Calculated properties

crystal & space group & system & functional & remark & volume [Å³/atom] \\
\hline
VLi$_{2}$KO$_{4}$ & I-42m & - & r²SCAN+rVV10 & - & 12 \\
AgAu5Ga2 & I4/mmm & - & HISS & doubtful: it relaxed to a cell whose proportions differ from the given one's by over 8% & 17 \\
VHf$_{2}$S$_{2}$Se$_{3}$Te & Cm & - & r²SCAN+D3(BJ) & - & 24 \\
Mn$_{2}$Pd$_{2}$Sr$_{2}$Si$_{3}$Ge & C2 & - & DFT-HSE06 & doubtful & 19 \\
L21 VGaFe$_{2}$ & - & - & DFT-PBEsol & - & 11 \\
PdPtNi$_{2}$V$_{2}$ & Pmm2 & -1.5% biaxial strain in the (100) plane & WC & - & 12 \\
HfZr2CN2 & I4mm & - & DFT-PBEsol & - & 12 \\
ordered Mg$_{0.5}$Cd$_{0.5}$O & I-42d & - & DFT (LDA) & - & 13 \\